DFT results

compound, space group, system, functional, remark, result
Pt2Ni3Sn4, P3m1, "(11-20) surface, 4.2 Å film", DFT-HSE06, -, calculated E_g 0.00 eV
SrCaGaSi, Amm2, "Na substituting for Ca, 1 in 7", DFT-HSE06, -, DOS within ~0.4 eV of E_F 0.289 states/eV per atom
In₂Cd₂O₅, No. 160, -, MACE-MPA-0 (machine-learned potential), -, lowest optical-branch frequency at the BZ center (negative for an imaginary mode) 38.83 1/cm
CdI2-type VBr₂, -, "sheet, N = 2 layers", MS0, not the ground state, calculated E_g 2.67 eV